Simulation summary

Task: estimate the DFT-PBEsol result for the (11-20) face of CdMnTe2 [P-3m1] (6.2 Å thick).
Answer: mean distance to the nearest neighbour 2.716 Å, distance between the film's outermost nuclei 4.597 Å and shortest distance between two atoms 2.677 Å

Q: What does LAK give for the (010) face of ordered Hf0.5Zr0.5O2 [P21/m] (5.4 Å thick) (remark: doubtful: it includes the strain energy of another functional's geometry)?
A: The surface energy is 1.92 J/m².

Q: What does DFT-r2SCAN give for a germanium dopant on an arsenic site in Mg6As2BiSb [Fmm2] (1 of 10 replaced) (remark: doubtful: it includes the strain energy of another functional's geometry)?
A: The substitution energy is 1.70 eV.

Task: estimate the DFT (LDA) result for a two-dimensional structure of SiC [P-6m2] (layer number N = 1).
Answer: cleavage energy 0.42 J/m²

Task: estimate the PET-OMAD-S (machine-learned potential) result for a neutral sulfur-on-selenium antisite in ordered Cd0.5Mg0.5S0.5Se0.5 [R3m] (relative to the pure elements, supercell of 28 atoms).
Answer: formation energy -0.34 eV

Task: estimate the PBE+D3(BJ) result for a two-dimensional structure of ordered Hf0.5Zr0.5S1.5Se0.5 [Cm] (layer number N = 1).
Answer: electron affinity 5.19 eV

Q: What does DFT-PBEsol give for a neutral antimony vacancy (next to 1 Ga and 3 In) in CuPt-ordered In0.5Ga0.5Sb (relative to the pure elements, supercell of 28 atoms)?
A: The formation energy is 1.82 eV.

Q: What does SCAN give for the (001) face of pyrite PtP2 (11.4 Å thick) (remark: doubtful: it includes the strain energy of another functional's geometry)?
A: The surface energy is 1.74 J/m².